Calculated properties

* GeSi5 (space group #156), +0.75% biaxial strain in the (0001) plane: optB88-vdW strain-induced change in total energy 1.473 meV/atom, direction-averaged in-plane stress σip (positive for tension) 1.484 GPa
* wurtzite gallium mononitride, +0.5% uniaxial strain along [11-20]: vdW-DF-cx strain-induced change in total energy 0.263 meV/atom, axial stress under uniaxial loading (tensile positive) 1.412 GPa
* MnFeNi (space group #44), +2.4% biaxial strain in the (001) plane: MEAM (force field) strain-induced change in total energy 10.37 meV/atom, direction-averaged in-plane stress σip (positive for tension) 5.798 GPa
* Ga2CS (space group #156), +1% biaxial strain in the (0001) plane: PET-OMAD-S (machine-learned potential) strain-induced change in total energy 2.493 meV/atom, direction-averaged in-plane stress σip (positive for tension) 2.478 GPa
* perovskite lanthanum lutetium oxide, -1.5% uniaxial strain along [010]: SevenNet-l3i5 (machine-learned potential) strain-induced change in total energy 1.643 meV/atom, axial stress under uniaxial loading (tensile positive) -2.414 GPa
* RbAgO (space group #139), -1.5% biaxial strain in the (100) plane: r²SCAN strain-induced change in total energy 2.059 meV/atom, direction-averaged in-plane stress σip (positive for tension) -0.829 GPa
* TiVO4 (space group #65), -0.8% biaxial strain in the (100) plane: MACE-MPA-0 (machine-learned potential) strain-induced change in total energy 2.101 meV/atom, direction-averaged in-plane stress σip (positive for tension) -4.034 GPa
* ZrTiMo4N6 (space group P-3m1), +2.25% biaxial strain in the (0001) plane: PET-OMAD-S (machine-learned potential) strain-induced change in total energy 16.07 meV/atom, direction-averaged in-plane stress σip (positive for tension) 10.86 GPa
* MnTiCl6, isolated sheet, -2.4% biaxial strain in its plane: CHGNet 0.3.0 (machine-learned potential) strain-induced change in total energy 4.185 meV/atom, average in-plane stress (tensile positive) -0.651 N/m
* Li2Cd2NP (space group R3m), +3% shear strain between [0001] and [11-20]: MACE-MPA-0 (machine-learned potential) strain-induced change in total energy 1.369 meV/atom, shearing stress 0.914 GPa
* tungsten(IV) sulfide, isolated sheet, +1% biaxial strain in its plane: r²SCAN strain-induced change in total energy 3.135 meV/atom, average in-plane stress (tensile positive) 1.849 N/m
* RuCoNiSi6 (space group #156), -1.5% biaxial strain in the (0001) plane: MACE-MPA-0 (machine-learned potential) strain-induced change in total energy 3.677 meV/atom, direction-averaged in-plane stress σip (positive for tension) -2.845 GPa